interstitial hydrogen in amorphous gallium zinc oxide (Ga:Zn = 5:1), simulation cell of 174 atoms, sample ID 6, Fermi level at the conduction band bottom, energies vs. ½H2 | HSE06 (relaxed in HSE06) (remark: a learned potential made the glass; the activation energy is too high, to judge by measurements) | formation energy of the most stable site plus percolation barrier for migration, charge +1: 1.03 eV
the reaction MoO2(acac)2* + O* → MoO2(CH3C(O)CC(CH3)O)(acac)* + OH* on Mo(110) precovered with 4.6 O per nm², 1.75 nm² cell, acac: acetylacetonate | RPBE//rev-vdW-DF2 (remark: the clean surface's cell may differ in width) | transition-state energy relative to that on the clean surface, both referenced to the gas phase: 1.05 eV
hafnium zirconate (space group Pc), Y_Zr-Mg_Hf, ordered phase of the alloy, minimum-energy defect configuration at each q | DD-r2SCAN (remark: the pair may not be bound; its two charges lie on unlike sites or axes; not checked against measurements) | trap level Et − Ev (1−/3−): 1.64 eV | pressure coefficient of ε(-1/-3) − EV: 9 meV/GPa | pressure coefficient of the (-1/-3) transition level relative to the conduction band, as depth below the CBM: 5 meV/GPa
bare (0001) β-Si3N4, N atom (in C10H29N5Ta; bonded to 2 C and Ta; N-C 1.45 to 1.46 Å, N-Ta 2.06 Å; one of 2 alike) of reacted Ta(NMe2)5 (split into C8H23N4Ta (on N and Si), H (on N) and C2H6N (on Si)), at a coverage of 0.67/nm² | r2SCAN on r2SCAN+rVV10 geometries (remark: the surface is metastable, as it has a lower form; other products may be lower) | ground-state q_Bader(N): -1.18 e | q_Bader(N) with the core hole (hole charge included): -1.16 e | adsorbate Bader electron gain in the core-hole state (overstates charge transfer): 0.24
SiH3(NiPr2) adsorbed on GaN(0001), with OH on three in four of the top Ga atoms and H2O on the rest, coverage 0.95 per nm², intact | ωB97M-V//r2SCAN+rVV10 (remark: not checked against measurements; the slab has an unscreened polarization field; the surface is metastable, as it has a lower form) | adsorption energy E_ads (negative = exothermic): -0.61 eV
RuTi (space group Pm-3m), N trapped at a vacancy of Ti, N next to 1 Ru and 4 Ti, one Ru atom moved from its own site to a site of Ti, including the vacancy's formation, N taken from N2 gas, removed Ti referred to the pure element | r2SCAN+rVV10 on rescaled r2SCAN geometries (remark: not checked against measurements) | solution energy E_sol excluding zero-point energy: 3.21 eV | zero-point-corrected dissolution energy (zero-point term from r²SCAN): 3.24 eV
cleavage of Si2H6* into SiH3SiH2* and H* on the (100) face of Co/Si-terminated CoSi predosed with 3.2 Me-amd per square nanometre, 1.56 nm² cell, Me-amd: N,N'-dimethylacetamidinate | RPBE//rev-vdW-DF2 (remark: not checked against measurements; it may split as it lands; the layer rearranges into a lower form than its reference; the layer has a lower arrangement that the search missed) | energy of reaction with all species adsorbed separately: -0.50 eV
Hg-doped InP (F-43m, 6.1×10²⁰ cm⁻³, 3.12% of In sites substituted), ordered neutral dopants, r2SCAN+rVV10 lattice parameters of the pristine host, spin-orbit coupling neglected | LAK on r2SCAN geometries (remark: the same calculation in HSE06 missed its lab check) | absorption-edge blueshift of the pristine host in the rigid-band approximation (RBA) at equivalent hole doping: 0.315 eV | hole optical mass from rigid-band filling of the pure host to the same carrier concentration: 0.551 m_e | rigid-band unscreened plasma energy of the pristine host at equal hole density: 1.24 eV
bare Rh(111), band of the rock of CH3 bonded to Al (mixed with the Al-C stretch of CH3 bonded to Al; 2 modes per cell) at the reacting site after the step AlMe3 → AlMe2* + Me*, 1.0 nm² cell | PBEsol (remark: such values missed their lab check in r2SCAN+rVV10; the product may have lower forms) | intensity-weighted centroid of the harmonic frequencies: 637 cm⁻¹
a-InGaZnO4 model prepared by cooling at 270 K/ps, Ga atom (bonded to 4 O and 1 H; to 4 O without the defect; 1.80 Å from the defect) at an O vacancy with one H 4.0 Å away (charge +1; as H on metal; the missing O was bonded to 1 In and 2 Zn; the metals nearest to the vacant site are Zn at 1.8 Å, In at 2.2 Å, Zn at 2.3 Å, In at 2.8 Å and Ga at 3.1 Å) | r2SCAN (remark: not checked against measurements; a learned potential made the glass; includes a lasting rearrangement of the glass; without the cell's charged background, about 0.2 eV higher per unit of positive charge; with the core hole its sign may differ) | Ga 1s binding energy shift in the initial-state approximation, relative to the Ga mean in the pristine film: 0.32 eV | initial-state contribution to the Ga 1s binding energy shift, referenced to the same atom with no defect present: -0.01 eV
Ba/W co-doped tetragonal HfO2 (P42/nmc) with 6.25% Ba and 6.25% W on the cation sites, σ = 0, single SQS configuration, Hf28Ba2W2O64 | HSE06 on r2SCAN+rVV10 geometries (remark: the same calculation in r2SCAN+rVV10 missed its lab check; the tetragonal cell is distorted, and is tetragonal only on average) | energy relative to the polar orthorhombic Pca2_1 phase: -12.0 meV per formula unit
SiO2 layer on the (110) surface of silicon, Si atom (bonded to 2 O at 1.60 to 1.61 Å, 1 Cl at 2.03 Å and 1 Si at 2.32 Å; bonded to the added Cl; 1.3 Å into the amorphous SiO2 from the interface) at a Si dangling bond (backed by two O and one Si) with added Cl (charge 0; 1.8 Å into the amorphous SiO2 from the interface) in a stack | PBEsol ΔSCF on HSE06 geometries (remark: atoms' shifts narrowly missed their lab check; one small model of the interface; the frozen core made Si's shifts 12% too large in test molecules; includes this model's interface dipole) | silicon 2p core-electron binding energy relative to its average inside the Si with the defect absent: 2.31 eV | initial-state Si 2p CLS vs. the mean line of the defect-free Si interior: 1.16 eV | contribution of final-state effects to ΔEB(Si 2p), measured from the mean EB inside the Si without the defect: 1.15 eV
amorphous In-Zn-O with In:Zn = 1:5, O atom (bonded to 2 In and 1 Zn; 3.15 Å from the defect) at an O vacancy (charge +2; the missing O was bonded to 2 In and 2 Zn; nearest metals In at 2.4 Å, In at 2.5 Å, Zn at 2.6 Å, Zn at 2.6 Å and Zn at 3.4 Å) | r2SCAN (remark: such values missed their lab check; a learned potential made the glass) | ¹⁷O QCC (C_Q): 5.21 MHz | quadrupolar asymmetry: 0.38
the reaction ScCp2Cl* + SiCl3* → ScCp2* + SiCl4* on Sc/Si-terminated ScSi(010) (axes c < a < b) | r2SCAN+rVV10//rev-vdW-DF2 (remark: the same calculation in rev-vdW-DF2 missed its lab check; the path's real top is probably higher; only an estimate, as no saddle converged; a reactant or product has no intact minimum) | E_act vs. separately adsorbed reactants: 1.73 eV
alpha-aluminum(III) oxide, Ga_Al-C_O, q = +2 | r2SCAN (remark: such values missed their lab check, which had only other elements) | initial-state shift in Al 2p core-electron binding energy (ΔCEBE) from its perfect-crystal value, for a single atom 2.4 Å from the defect center: 0.97 eV | initial-state Al 2p ΔBE referenced to the defect-free host (1 atom, distance to defect center 2.6 Å, algebraic minimum over 2 nonequivalent sites at that distance): 0.88 eV | Al 2p BE shift vs. defect-free bulk in the initial-state approximation (single atom 2.6 Å from the defect centre, higher-valued of 2 environments at this distance): 0.95 eV | initial-state shift in Al 2p core-electron binding energy (ΔCEBE) from its perfect-crystal value, for a single atom 3.2 Å from the defect center: 1.09 eV
(111) surface of silicon with every outermost atom terminated by a single fluorine atom, etch step (*Si)2SiF2 + Br2(g) → (*Si)SiBrF2 + *SiBr (Br2 breaking the Si-Si back bond; once the site has reacted with 1 F2), computational cell spanning 1.15 nm² in the surface plane | RPBE//r2SCAN+rVV10 (remark: r2SCAN+rVV10 missed its lab check on barriers; a lower path may exist; an adsorbed atom starts beneath the surface) | activation energy from the adsorbed state: 0.93 eV | transition state energy ETS referenced to the free reactants: 1.13 eV | overall activation energy (maximum energy increase from any state to any subsequent state): 1.13 eV
(101) surface of α-cristobalite SiO2 with 4.9 Q³ silanols/nm², band of the Si-O stretch of OH bonded to Si (mixed with the motion of the slab's own bonds; the lower in wavenumber of 2 such; 2 modes per cell) at the reacting site after the step O-SiMe3* + SiCl4 → O-SiCl3* + SiMe3Cl (earlier: SiMe3(NMe2) binds at O-H and loses NMe2 as HNMe2), cell covering 1.6 square nanometres | PBEsol (remark: such values missed their lab check in r2SCAN+rVV10; the product may have lower forms) | intensity-weighted centroid of the harmonic frequencies: 924 cm⁻¹
monoclinic HfO2 (space group P21/c), La on Hf's site next to interstitial Cu, in its lowest form at each charge | r2SCAN (remark: not checked against measurements) | ΔV_rel (q = +1, EF = EV): 21.0 Å3 | relaxation volume for q = +1, EF at the CBM: 21.9 Å3
SiCl4* → SiCl3* + Cl* reaction on Ru-precovered (16.5 Ru/nm²) RuSi(110) of CsCl type with Ru/Si termination, 0.97 nm² of surface per periodic cell | RPBE//rev-vdW-DF2 (remark: the program warned about an electronic state; the saddle is mainly another motion than the bond's breaking; DFT didn't follow the whole path; further bonds break past the saddle) | TS energy vs. gas-phase reactant: 0.57 eV
cubic BN (F-43m) with Se on 6.25% of the N sites (5.3×10²¹ cm⁻³), periodic array of neutral dopants, at the undoped r2SCAN lattice, no spin-orbit coupling | LAK on r2SCAN geometries (remark: not checked against measurements) | shift of the lowest VBM sublevel (doped − undoped): -1.388 eV | spectral weight of the lowest sublevel of the split valence band edge: 14 % | doping-induced shift of the second-lowest VBM-derived level: 0.333 eV | second-lowest-sublevel spectral weight of the split valence band edge Ev: 83 %
a free-standing (-111) film of 6 cation layers cut from monoclinic (P21/c) HfO2, bare, doped with 1 La for Hf and 1 F for O per 44 Å² cell, dopants in the second cation layer | r2SCAN+rVV10 (remark: not checked against measurements) | mean change on doping in the bond vectors of cation layer 1, counted from the face near the dopants: 0.09 Å | mean change on doping in the bond vectors of cation layer 2, counted from the face near the dopants: 0.26 Å | mean change on doping in the bond vectors of cation layer 3, counted from the face near the dopants: 0.10 Å | mean change on doping in the bond vectors of cation layer 4, counted from the face near the dopants: 0.03 Å | mean change on doping in the bond vectors of cation layer 5, counted from the face near the dopants: 0.01 Å | mean change on doping in the bond vectors of cation layer 6, counted from the face near the dopants: 0.01 Å
AlN(0001) with 75% F coverage relative to the top-layer Al sites, surface Al atom (bonded to 3 N, and to C of the adsorbate; 1.6 Å below the adsorbate-free surface's top heavy atom) beside reacted ZnEt2 (split into C2H5Zn (on F) and C2H5 (on Al)), at a coverage of 1.00/nm² | r2SCAN on r2SCAN+rVV10 geometries (remark: the slab has an unscreened polarization field; other products may be lower) | ground-state q_Bader(Al): 2.35 e | q_Bader(Al) with the core hole (hole charge included): 2.50 e
bare cubic TaN(100), distorted, etch step ClF3(g) → Cl (on 1 Ta) + 3 F (each on 1 Ta) (ClF3 breaking its Cl-F bond), simulation cell with a 1.54 nm² cross-section parallel to the surface | r2SCAN+rVV10 (remark: not checked against measurements; no saddle was found; the ideal slab's distortion is peculiar to this cell) | ETS − EIS: 0.00 eV
β-ZrF4(-111), ligand transfer F* + SOCl2 → Cl* + SOFCl, which hands Cl to a top Zr atom (originally bonded to 6 F), 1.80 nm² cell | r2SCAN+rVV10 | Bader atomic charge of the reacting zirconium atom in the transition-state structure: 2.81 e | Bader atomic charge of the reacting fluorine atom in the transition-state structure: -0.64 e | Bader atomic charge of the reacting sulfur atom in the transition-state structure: 2.01 e | Bader atomic charge of the reacting chlorine atom in the transition-state structure: -0.60 e
hexagonal lanthanum sesquioxide (space group P-3m1), Y_La-N_O, charge 0, spin 1/2, on the O site with 6 La at a mean 2.73 Å, about Cs symmetry, nucleus: La with 6 O at 2.36 to 2.72 Å and 1 N at 2.71 Å, 2.71 Å from the atom with the most spin, mean of 2 alike | HSE06 | Voronoi atomic spin population ρ: 0.011 electrons | s contribution to the site's PAW-sphere spin magnetisation: 0.001 electrons | p contribution to the site's PAW-sphere spin magnetisation: 0.005 electrons | d-projected spin magnetization within the atom's PAW sphere: 0.001 electrons | f-projected spin magnetization within the atom's PAW sphere: 0.002 electrons
F on N's site with added H near the interface of Si3N4 on the polar faces of GaN, 1.2 Å into the GaN from interface 1, the Ga face, (0001), of GaN against Si3N4 | HISS (remark: one site in one model; its depth differs with its charge; not checked against measurements) | reaction energy ΔE of passivation by atom exchange with H2 molecules, for a Fermi level in the middle of the GaN band gap (ΔE < 0 if exothermic): -0.10 eV
4H-SiC (space group P63mc), B on C's site next to a vacancy of Si, on the hexagonal site of Si and the quasi-cubic site of C, net spin 0 μB at charge +3 and 1 μB at charge +2 | HISS (remark: it has rearranged away from the named sites; the spin is unsure; may be a broken-symmetry spin state; one charge is never the lowest (negative U); such values missed their lab check) | reorganization energy in charge state +3, from the optimized geometry of charge state +2: 0.48 eV | dimensionless Huang–Rhys coupling constant S for the defect relaxing in charge state +3 from its charge +2 geometry: 7.3 | effective harmonic phonon energy of the q = +3 potential energy curve in the +3/+2 configuration coordinate diagram: 59 meV | reorganization energy in charge state +2, from the optimized geometry of charge state +3: 0.42 eV | dimensionless Huang–Rhys coupling constant S for the defect relaxing in charge state +2 from its charge +3 geometry: 6.5 | effective harmonic phonon energy of the q = +2 potential energy curve in the +3/+2 configuration coordinate diagram: 57 meV
rock salt AlN with Mg on 6.25% of the cation sites and W on 2.08% of the cation sites, stress-free, one quasi-random Al44Mg3WN48 cell | r2SCAN+rVV10 | Al effective coordination number: 5.9 | average bond length of Al: 2.023 Å | Mg effective coordination number: 6.0 | average bond length of Mg: 2.103 Å | W effective coordination number: 5.9 | average bond length of W: 2.008 Å
amorphous La2O3 with one added Rh atom, q = 0, average of the lowest-energy sites of the cells | r2SCAN+rVV10 on r2SCAN geometries (remark: not checked against measurements; a learned potential made the glass; the glass settled further in some cells; an electronic state is unsure) | dissolution energy relative to bulk Rh: 1.68 eV | solution energy (atomic Rh reference): -4.11 eV
shorted metal-ferroelectric-metal structure of Pca2_1 HfO2(001) with Ti-terminated TiN(111) as top and bottom electrodes, 8 cation planes thick, rock-salt TiN strained to fit the film, abrupt single-domain model, polarization counted from cubic fluorite, with 1/2 O removed and 1/2 N added for each outermost cation at its top interface, polarized away from the top interface | r2SCAN+rVV10 (remark: not checked against measurements) | change in electron barrier height at the top interface relative to the stoichiometric interface: 0.40 eV
the reaction SiCH3* + H* → CH4* + Si* on Si/Ti-terminated Ti5Si3(0001) | r2SCAN+rVV10//rev-vdW-DF2 (remark: not checked against measurements; run without spin, with rev-vdW-DF2's change with spin added; the program warned about an electronic state) | energy of reaction with all species adsorbed separately: 1.38 eV
oxidation of the Ga–As bond in the GaAs cluster model Ga(OH)2(H2O)-AsH2 by Cl2 in aqueous solution, microsolvated by 3 additional H2O, c(etchant) = 1 mol/L, oxidation in multiple steps | ωB97M-V/SMD//B3LYP-D4 (remark: this method missed its lab check; no saddle was found, so a constrained structure stands in for it; in ωB97M-V/SMD it lies below a neighboring minimum, so is no barrier from that side; includes the metal's uptake of water; the metal may hold too few waters) | relative free energy of transition state 1 from the separated reactants, As–Cl bond making and Cl–Cl bond breaking, 25 °C: 7.1 kJ mol⁻¹